First-principles data

Crystal; Space group; Case; Functional; Remark; Result
(101̄2)-oriented CeLi₂P₂ surface; P3̄m1, trigonal; P termination above Li; r2SCAN; -; tensile surface stress τ averaged over in-plane directions 0.3 N/m
zincblende cadmium(II) telluride; -; zirconium interstitial migration, charge state +4; RPA+ on r2SCAN's orbitals; this method missed its lab check; 3D migration barrier 1.59 eV
quadruple perovskite Al₄Mn₃O₁₂Y; -; pair of Al_Mn and Mn_Al antisite defects, charge: 0; r2SCAN+U; -; antisite pair formation energy (nearby sites) 1.72 eV
LaO₉Ta₃; Pnma, orthorhombic; tungsten substitutional on tantalum, position 4a, x/a = 0, y/b = 0, z/c = 0; r2SCAN with HSE06 band edges; further charges may be stable; "unpaired-electron count n_unp at a net charge of +1 0.00; unpaired-electron count n_unp at a net charge of 0 1; unpaired-electron count n_unp at a net charge of -1 2; unpaired-electron count n_unp at a net charge of -2 3"
Ca₂LaNbO₆; Pc, monoclinic; lanthanum vacancy, in the growth regime where the defect forms most readily; r2SCAN with HSE06 band edges; -; ΔHf (EF = E_VBM + Eg/2) 0.87 eV
2H-aluminium nitride; -; gallium substitutional on aluminum paired with an yttrium substitutional on aluminum; r2SCAN; -; (+/0) defect level above the top of the valence band -0.22 eV
m-zirconium(IV) oxide; -; chlorine substitutional on oxygen paired with a tantalum substitutional on zirconium; HSE06; -; "spin magnetic moment in the +4 charge state 0 Bohr magnetons; spin magnetic moment in the +2 charge state 0 Bohr magnetons; spin magnetic moment in the +1 charge state 1 Bohr magnetons; spin magnetic moment in the 0 charge state 2 Bohr magnetons; spin magnetic moment in the -2 charge state 0 Bohr magnetons"
CaCoP2O7; P-1; (001) surface, ending in O over O and CaP; r2SCAN+U; -; surface energy per unit area 0.6 J/m²
ordered Hg₀.₅Cd₀.₂₅Zn₀.₂₅S; I4̄2m, tetragonal; nitrogen substitutional on sulfur; r2SCAN with HSE06 band edges; further charges may be stable; "unpaired-electron count n_unp at a net charge of +3 2; unpaired-electron count n_unp at a net charge of +2 1; unpaired-electron count n_unp at a net charge of -1 0.00"
MgCdTe2; Pmn21; Te on Cd's site; r2SCAN+rVV10 with HSE06 band edges; -; "(2+/+) defect level above the top of the valence band 0.24 eV; (2+/+) defect level below the bottom of the conduction band 2.11 eV; (+/0) defect level above the top of the valence band 0.58 eV; (+/0) defect level below the bottom of the conduction band 1.77 eV; (0/2-) defect level above the top of the valence band 1.48 eV; (0/2-) defect level below the bottom of the conduction band 0.88 eV"
Ag₂BaMgO₈V₂; P3̄, trigonal; barium antisite on the silver site; r2SCAN with HSE06 band edges; further charges may be stable; emission FWHM at room temperature for hole capture in charge state 0 0.64 eV
(001)-oriented Ba₂MnO₃ surface; C2/c, monoclinic; O termination above Ba; r2SCAN+U; -; calculated band gap at the surface 1.91 eV